Q: What does HISS give for the (Hᵢ–V(Ga)) defect complex in GaN (total magnetic moment 1 μB for q = +1 and 2 μB for q = 0) (remark: the spin is unsure; may be a broken-symmetry spin state; other motions may carry the capture; such barriers missed their lab check, and real ones can be far lower)?
A: The Marcus barrier for electron capture in charge state +1 is 1.56 eV.

Q: What does B2GP-PLYP-D3(BJ)//ωB97X-D3(BJ) give for the gas-phase dissociative electron attachment e⁻ + ZrCp2Me → ZrCp2⁻ + CH3 (remark: not checked against measurements)?
A: The thermochemical reaction threshold ΔE(0 K) is 2.56 eV.